Computed values

Calculations on the (110) surface of TiPtCuAl in F-43m (6.5 Å film) with r2SCAN+SOC yield an electron work function of 4.48 eV.

With HSE06, we obtain for a neutral barium vacancy in Ba2 Pd6 Sb1 Sn1 in C2/m, monoclinic (30-site supercell, all Δμ = 0 relative to the elemental phases) (remark: doubtful: it includes the strain energy of another functional's geometry) a defect formation energy of 4.04 eV.

Calculations on the Al1 Mo1 Ti2 (110) surface in P4/mmm, tetragonal (t_film = 13.7 Å) with HSEsol+SOC yield a calculated energy band gap of 0.00 eV.

Calculations on the (110) surface of AuSn4Sb in C2/c (11.4 Å film) with PBEsol yield an electron work function of 4.06 eV.

Calculations on a neutral tungsten vacancy in tungsten tetraboride in P6_3/mmc, hexagonal (40-atom simulation cell) with r2SCAN yield an average outward displacement of the defect's nearest neighbors of 0.002 Å and a maximum change in position of a host atom of 0.047 Å.

With r2SCAN, we obtain for Ni1 Pt2 Y3 in P2_1/m, monoclinic an average volume per atom of 21.5 Å^3/atom.

With r2SCAN, we obtain for AlGa3S6 in Cm a crystallographic density D_x of 2.931 g/cm^3, a mean nearest-neighbour distance of 2.244 Å, a cell parameter a of 12.56 Å, a unit-cell parameter b of 6.778 Å, a cell length c of 6.748 Å and a conventional-cell β of 122.3 °.

With PBEsol, we obtain for phosphorus on the boron site in AlB2-type tantalum diboride in P6/mmm, hexagonal (1 out of 16) a substitutional energy of 3.81 eV.

Calculations on the (110) surface of HfMoSi4 in P4/mmm (6.8 Å film) with PBEsol yield a surface energy σ of 2.01 J m⁻².

Calculations on a neutral zirconium vacancy in Mo1 S2 Te2 Zr1 in P3m1, trigonal (24-atom simulation cell) with r2SCAN-L yield a DOS within ~0.4 eV of E_F of 0.277 states/eV per atom.

With HSE06, we obtain for the (010) surface of Y6Bi3TeSe2 in C2/m (19.2 Å film) (remark: doubtful: it includes the strain energy of another functional's geometry) a surface energy σ of 0.94 J m⁻².

Calculations on a neutral nickel-on-silver antisite in Ag1 Al3 Ni2 in P3m1, trigonal (24-site supercell, all Δμ = 0 relative to the elemental phases) with SCAN (remark: doubtful: it includes the strain energy of another functional's geometry) yield a defect formation energy of -0.02 eV.

With PET-OMAD-S (machine-learned potential), we obtain for gallium on the germanium site (site 12 of 13) in Ge13 Sn1 in P1, triclinic (1 out of 26) a substitutional energy of -0.06 eV.

With PBEsol, we obtain for Al3 Ni1 Pt1 Ru1 in P4mm, tetragonal a K_0 of 198 GPa.

With PET-OMAD-S (machine-learned potential), we obtain for the ordered AlP0.4As0.2Sb0.4 (100) surface in Imm2, orthorhombic (t_film = 6.1 Å) a surface energy σ of 0.77 J m⁻².

Calculations on bromine on the iodine site (2-fold site) in a sheet of scandium oxyiodide (25% Br doping) with vdW-DF-cx (remark: doubtful) yield a CBM depth below vacuum of 3.99 eV.